Task: estimate the r2SCAN result for MgSnN2 [Pna21] (carriers: electrons, per-atom: 0.1).
Answer: superconducting temperature with 0.1 electrons per atom in r2SCAN 7.0 K, superconducting temperature by anisotropic theory with 0.1 electrons per atom in r2SCAN 7.3 K, electron-phonon coupling λ with 0.1 electrons per atom in r2SCAN 0.65 and logarithmic mean energy of the phonons that couple with 0.1 electrons per atom in r2SCAN 24.3 meV